Within SevenNet-0 (machine-learned potential), LuTaO4 [Pc] (remark: without LO-TO splitting) is found to have an ω_max(Γ) of 785 1/cm.

ordered W0.5Mo0.5Ge0.5Si1.5 [Amm2, orthorhombic] was studied in PET-MAD-S 1.6 (machine-learned potential) (remark: without LO-TO splitting), where its ω_max(Γ) equals 401 1/cm.

Within GGA-PBE, NaYAgIn [P4mm, tetragonal] (remark: without LO-TO splitting) is found to have an ω_max(Γ) of 164 1/cm.

Within PET-OMat-S (machine-learned potential), PtNiGeSi [Pmn21, orthorhombic] (remark: without LO-TO splitting) is found to have an ω_max(Γ) of 430 1/cm.

YGaPb [P-62m, hexagonal] was studied in SevenNet-0 (machine-learned potential) (remark: without LO-TO splitting), where its ω_max(Γ) equals 142 1/cm.

Within LDA, Cs2AgGaCl6 [P-3m1, trigonal] (remark: without LO-TO splitting) is found to have an ω_max(Γ) of 279 1/cm.

BaSrCuO3 [Pmmn, orthorhombic] was studied in SevenNet-l3i5 (machine-learned potential) (remark: without LO-TO splitting), where its ω_max(Γ) equals 535 1/cm.

Li2CoTiO4 [C2/m, monoclinic] was studied in rigid-ion Morse (force field) (remark: without LO-TO splitting), where its ω_max(Γ) equals 765 1/cm.

RuCoSi4 [C2/m] was studied in GGA-PBEsol (remark: without LO-TO splitting), where its ω_max(Γ) equals 428 1/cm.

ordered Ga0.2Al0.8P0.6Sb0.4 [R3m, rhombohedral] was studied in GGA-PBEsol (remark: without LO-TO splitting), where its ω_max(Γ) equals 438 1/cm.

HfTi2N3 [I4/mmm, tetragonal] was studied in MACE-MPA-0 (machine-learned potential) (remark: without LO-TO splitting), where its ω_max(Γ) equals 561 1/cm.

InGaSe2 [R3m] was studied in PET-MAD-S 1.6+D3(BJ) (machine-learned potential) (remark: without LO-TO splitting), where its ω_max(Γ) equals 269 1/cm.